DFT results

Calculations on a C atom (in C5H13O2Si; bonded to 3 H and O; one of 2 alike) of the adsorbed product of the step O-H* + Si(nPr)(OMe)3 → O-Si(nPr)(OMe)2* + MeOH on OH-terminated amorphous SiO₂ (4.1 OH nm⁻²) (0.69 nm⁻² coverage) with r2SCAN ΔSCF on r2SCAN+rVV10 geometries (remark: not checked against measurements; one small patch, and a learned potential made the glass; the surface is metastable, as it has a lower form; the product may have lower forms) yield a core-level C 1s binding-energy shift (relative to C bonded to 3 H and O in gaseous Si(nPr)(OMe)3) of 0.24 eV, an initial-state part of the C 1s shift (relative to C bonded to 3 H and O in gaseous Si(nPr)(OMe)3) of 0.83 eV and a final-state (screening) part of the C 1s shift (relative to C bonded to 3 H and O in gaseous Si(nPr)(OMe)3) of -0.59 eV.

With DD-r2SCAN, we obtain for Os on the Ga site in GaInO₄Zn in P2/m, #10 (ordered cations, spin moment of 2 μB in the +3 charge state and 1 μB in the +2 charge state) a mass-weighted displacement ΔQ between the charge states (+3/+2) of 2.44 amu^½ Å and a largest displacement of an atom between the charge states (+3/+2) of 0.20 Å.

With B2GP-PLYP-D3(BJ)//ωB97X-D3(BJ), we obtain for the gas-phase dissociative ionization e⁻ + TeMe(NHMe) → Te(NHMe)⁺ + CH3 + 2 e⁻ (remark: not checked against measurements; a ground state's spin is unsure) a thermochemical threshold energy at 0 K of 9.76 eV.

With HSE06, we obtain for an N(Si)2(Ga) dangling-bond defect near the interfaces of Si₃N₄ with the polar faces of GaN (1.4 Å into the amorphous Si3N4 from interface 1, the Ga face, (0001), of GaN against Si3N4, total charge +1, reaction: N-H + H on an anion → bare N + H2) (remark: one path at one site in one model; a lower spin state wasn't relaxed; not checked against measurements) a forward barrier of 5.15 eV, a reverse barrier of 0.23 eV and a reaction energy (final less initial state) of 4.92 eV.

Calculations on an O atom (bonded to 4 In; 3.07 Å from the defect) at interstitial H (charge +1; as a hydroxyl; nearest metals In at 2.5 Å, In at 2.7 Å, In at 2.8 Å, In at 2.8 Å and In at 2.9 Å) in amorphous oxide of In and Zn in the atomic ratio 5:1 with LAK on r2SCAN geometries (remark: such values missed their lab check; a learned potential made the glass) yield a quadrupole coupling C_Q of ¹⁷O of -2.15 MHz.

With RPBE on rescaled rev-vdW-DF2 geometries, we obtain for a substitutional Al impurity at a lattice site 0.7 Å beneath the (10-10) surface of Ru (remark: the same calculation in rev-vdW-DF2 missed its lab check on pure metals) a substitution energy (Al taken from solid Al, Ru returned to solid Ru) of -1.53 eV and a segregation energy (from the like site 4.6 Å deep, negative if this site is favored) of -0.87 eV.

Calculations on an In atom (neighbours O at 2.08, 2.09, 2.14, 2.17, 2.21 and 2.34 Å; nearest metal Ga at 2.85 Å; 5.03 Å from the defect) at an O vacancy (charge +1; the missing O was bonded to 1 In and 3 Ga; nearest metals Ga at 1.8 Å, Ga at 1.8 Å, Ga at 2.3 Å, In at 2.8 Å and Ga at 3.1 Å) in amorphous In-Ga oxide (In:Ga = 1:2) with LAK on r2SCAN geometries (remark: not checked against measurements; a learned potential made the glass; the isotropic part lacks core polarization; this form is never the stable one in HSE06) yield an isotropic ¹¹⁵In hyperfine coupling of 98.0 MHz, a principal ¹¹⁵In hyperfine value (smallest in size) of 96.0 MHz, a principal ¹¹⁵In hyperfine value (middle in size) of 96.0 MHz and a principal ¹¹⁵In hyperfine value (largest in size) of 102 MHz.

With ωB97M-V//ωB97X-D3(BJ), we obtain for the gas-phase ion-pair formation e⁻ + AlMe(SH) → Al(SH)⁺ + CH3⁻ + e⁻ (remark: not checked against measurements) a thermochemical threshold energy at 0 K of 10.09 eV.

Calculations on a vacancy on O's site in m-HfO₂ (O_3c site, charge-neutral, direction-averaged) with HSE06 (partly with r2SCAN force constants) + T-matrix and Boltzmann transport (remark: the same calculation in r2SCAN missed its lab check; the host's anharmonic force constants fit less well than usual; a lower structure may have been missed; this charge state may not be the stable one) yield a threshold defect concentration (lowering the lattice thermal conductivity at 300 K by 10%) of 8.2e+19 cm⁻³.

Calculations on gaseous ScCl2(NEtMe) (name: dichloro(ethylmethylamido)scandium) with ωB97X-D3(BJ) yield a Sc-Cl distance (center to ligand) of 2.314 Å, a Sc-N distance of 1.929 Å, a Cl-Sc-Cl angle of 126 degrees and a Cl-Sc-N angle of 117 degrees.

Calculations on a Si interstitial in beta-N₄Si₃ (charge +3, spin 1/2, about Cs symmetry, nucleus: N with 4 Si at 1.77 to 1.93 Å, 1.93 Å from the atom with the most spin, mean of 2 alike) with HSE06 yield a principal ¹⁴N hyperfine value (smallest in size) of 1.92 MHz, a principal ¹⁴N hyperfine value (middle in size) of 2.02 MHz, a principal ¹⁴N hyperfine value (largest in size) of 6.01 MHz and a core-polarization part of the isotropic ¹⁴N hyperfine coupling of -1.09 MHz.

With RPBE//rev-vdW-DF2, we obtain for the reaction SiFI3* → SiFI2* + I* on Ni/Si-terminated NiSi(111) (remark: the reactant is unbound in this method, so this means little) an activation barrier from the adsorbed reactant of 0.26 eV.

Calculations on a pair made of O on the P site and Si on the Ga site in zinc-blende GaP (global-minimum configuration found for each charge state) with DD-r2SCAN (remark: not checked against measurements) yield a lowest principal value of the elastic dipole (positive if it expands the crystal) (charge 0) of -16.8 eV, a middle principal value of the elastic dipole (positive if it expands the crystal) (charge 0) of -13.0 eV and a highest principal value of the elastic dipole (positive if it expands the crystal) (charge 0) of 1.0 eV.

With PBE0-D3(BJ), we obtain for gaseous SiF3(NHtBu) a dipole moment of 3.24 D, a HOMO energy of -7.69 eV, a theoretical HOMO-LUMO gap of 7.28 eV, a zero-point energy of 390.0 kJ/mol, a standard entropy at 298 K of 430 J/(mol K) and a harmonic wavenumber of the strongest infrared band of 974 cm-1.

Calculations on Cu(100) with a top layer of composition Cu0.75Au0.25 with PBEsol (remark: the added element's arrangement is assumed) yield a work function of 4.83 eV.

Calculations on CH₃CHCHC* dissociation to CH₃CCHC* + H* at the (0001) surface of cobalt with rev-vdW-DF2 yield a C-H distance in the transition state (breaking bond) of 1.61 Å, a magnitude of the transition state's imaginary frequency (rigid slab) of 838 cm-1, a net Bader charge on the adsorbate in the transition state of -0.83 e and a zero-point correction to the forward barrier of -0.16 eV.